[HISS] near-interfacial V_O in an amorphous Y2O3/SiO2 bilayer, both layers amorphous, 0.7 Å into the amorphous Y2O3 from interface 1, at a site bonded to 1 Si + 3 Y (remark: one site in one model; shallow levels aren't counted; a nearby site is lower; a lower state of another sort isn't counted; a lower structure may be missing): equilibrium charge state for E_F = E_VBM of a-Y2O3 = 2 e, defect charge state with the Fermi level at the conduction band edge of amorphous Y2O3 = 0.00 e